First-principles data

Compound, Symmetry, Case, Method, Remark, Result
bare bixbyite In2O3(111), -, "surface In atom (bonded to 5 O, and to Cl of the adsorbate; 0.9 Å below the adsorbate-free surface's top heavy atom; one of 2 alike) beside reacted HCl (split into Cl (on In) and H (on O)), coverage 0.56 per nm²", r2SCAN on r2SCAN+rVV10 geometries, other products may be lower, "ground-state Bader charge of In 1.91 e; net Bader charge of the core-ionized indium atom, core-hole charge included 2.33 e; initial-state ΔBE(In 3d5/2) range across like atoms (max − min) 0.11 eV"
hydroxylated wurtzite ZnO(0001) (5.6 bridging OH/nm²), -, "In atom (in C4H12InN2; bonded to 2 N, and to 2 O of the surface) of the adsorbed product of the step O-H* + In(NMe2)3 → O-In(NMe2)2* + HNMe2, adsorbed at an areal density of 0.92/nm²", r2SCAN on r2SCAN+rVV10 geometries, the slab has an unscreened polarization field; the product may have lower forms, "ground-state Bader charge of In 1.71 e; net Bader charge of the core-ionized indium atom, core-hole charge included 2.10 e; screening electrons gained by the adsorbate with the core hole (Bader count, which overstates charge transfer) 0.32"
TiC, Fm-3m, "one extra In atom, on a C site, having kicked out the C atom", r²SCAN, -, "q_Bader(In) 0.11 e; In site moment, m(In) 0 μ_B; relaxation volume ΔV_rel 24.9 Å^3; closest In-C contact 2.20 Å; closest In-Ti contact 2.42 Å"
HfN, Fm-3m, diffusion of interstitial In, r²SCAN, -, Bader charge on In at the saddle point 0.42 e; magnetic moment of In at the transition state 0 μ_B; relaxation volume at the saddle point 33.4 Å^3; shortest In-N interatomic distance at the saddle point 2.10 Å; shortest In-Hf interatomic distance at the saddle point 2.37 Å
interstitial In in amorphous LaAlO3, -, "charge: +3, configurational average over supercells", r²SCAN, a learned potential made the glass, "Bader charge of indium (In) at the saddle point of the diffusion hop 1.84 e; total magnetic moment at the transition state of migration 0.0 μ_B; d_min(In–X), X = any atom, migration saddle point 1.96 Å; transition-state strain energy of the glass matrix for migration 6.77 eV"
W2C, P-31m, interstitial In, r²SCAN, -, "q_Bader(In) 0.36 e; In site moment, m(In) 0 μ_B; relaxation volume ΔV_rel 18.7 Å^3; closest In-C contact 2.34 Å; closest In-W contact 2.56 Å"
TaC, Fm-3m, "vacancy-mediated In diffusion, substitutional on the C site, paired with V_C", r²SCAN, -, "Q_Bader(In), lowest-energy state -0.57 e; magnetic moment of In in the lowest-energy state 0 μ_B; defect-induced volume change upon relaxation, lowest-energy state 15.0 Å^3; closest In-Ta contact in the lowest-energy structure 2.51 Å; closest In-C contact in the lowest-energy structure 3.10 Å"
CuAu-type InGaAs2, -, "Be–vacancy defect pair (Be_Ga–V_As), In and Ga in alternate (001) planes (the real alloy is mostly random), charge +2, atom: In with 3 As at 2.57 to 2.58 Å, 3.1 Å from the defect", r²SCAN, -, ground-state Bader charge of In 0.66 e; In Bader charge variation ΔQ with respect to the perfect lattice -0.05 e
VN, P-6m2, In migration by the interstitial mechanism, r²SCAN, -, "Q_Bader(In), lowest-energy state 1.40 e; magnetic moment of In in the lowest-energy state 0.02 μ_B; defect-induced volume change upon relaxation, lowest-energy state 27.1 Å^3; closest In-N contact in the lowest-energy structure 2.17 Å; closest In-V contact in the lowest-energy structure 2.50 Å"
MoP, P-6m2, "added In atom, having taken the site of one P, which it pushed off", r²SCAN, -, "q_Bader(In) 0.17 e; In site moment, m(In) 0 μ_B; relaxation volume ΔV_rel 26.7 Å^3; closest In-P contact 2.53 Å; closest In-Mo contact 2.59 Å"
zincblende InP, -, "C–Si defect pair (C_P–Si_In), net charge 0 e", r²SCAN, -, average Bader charge of 3 In atoms 2.8 Å from the defect center 0.90 e; average Bader charge of 3 P atoms 2.9 Å from the defect center -1.01 e; average Bader charge of 4 In atoms 4.3 Å from the defect center 0.82 e; average Bader charge of 4 P atoms 4.3 Å from the defect center -0.83 e; average Bader charge of 3 In atoms 5.1 Å from the defect center 0.83 e; average Bader charge of 2 In atoms 6.0 Å from the defect center 0.82 e
ZrC, Fm-3m, In atom occupying a C lattice site (In_C), r²SCAN, -, "q_Bader(In) -0.50 e; In site moment, m(In) 0 μ_B; relaxation volume ΔV_rel 18.6 Å^3; closest In-Zr contact 2.63 Å; closest In-C contact 3.34 Å"
interstitial In in amorphous Ir45Ta55, -, "initial guess: largest voids, structure relaxed, mean across sites", r²SCAN, a learned potential made the glass, atoms-in-molecules (AIM) charge on In at the saddle of the easiest diffusion jump 0.16 e; Bader volume of In at the saddle point of the lowest-barrier hop 16.9 Å^3; m_In at the transition state (TS) of the lowest-barrier hop 0 μ_B; closest-atom distance from In at the transition state of the lowest-barrier diffusion hop 2.60 Å
an extra In atom in hydrogenated amorphous silicon carbonitride (SiCN:H) with 21% H, -, "charge +1, mean over cells", r²SCAN, the glass is a bond-switching model, "Bader charge of indium (In) at the saddle point of the diffusion hop 0.79 e; total magnetic moment at the transition state of migration 0.0 μ_B; d_min(In–X), X = any atom, migration saddle point 2.09 Å; transition-state strain energy of the glass matrix for migration 0.37 eV"
substitutional indium on an zirconium site in a-Ni50Zr50, -, site average, r²SCAN, a learned potential made the glass, "QTAIM charge of In -0.28 e; Bader atomic volume of In 20.6 Å^3; magnetic moment of the indium atom, m(In) 0 μ_B; shortest interatomic distance from In 2.60 Å"